Simulation summary

amorphous InGaZnO4 cooled from the melt at 270 K/ps, Zn atom (bonded to 4 O at 1.93 to 2.00 Å), quenched, defect-free, sample ID 4
functional: DFT-r2SCAN
remark: such values missed their lab check; a learned potential made the glass
⁶⁷Zn quadrupole coupling C_Q (eQV_zz/h): 32.2 MHz
quadrupole asymmetry parameter η: 0.20